Computed values

compound  space group  system  theory  result
SrCuAs  P63/mmc  (11-20) surface, 6.3 Å film  PBEsol  conduction band minimum below the vacuum level 3.62 eV
ZnIn$_{2}$GeO$_{6}$  R3  $\mathrm{Mg_{In}}$ (site 1 of 2), 1/8 substitution  r2SCAN+D3(BJ)-ATM  computed widest band gap in the vicinity of the Fermi level 2.362 eV; computed gap between the highest occupied and lowest unoccupied levels 0.000 eV